First-principles data

Calculations on a Hf atom (bonded to 4 I, and to 2 O of the surface) of intact adsorbed HfI4 on amorphous HfO$_{2}$ with 6.7 OH groups/nm² (adsorbed at an areal density of 0.84/nm²) with PBEsol ΔSCF on r2SCAN+rVV10 geometries (remark: not checked against measurements; one small patch, and a learned potential made the glass; less sure for a transition metal in a compound) yield a Hf 4f7/2 binding energy shift relative to Hf bonded to 4 I in gas-phase HfI$_{4}$ of -1.98 eV.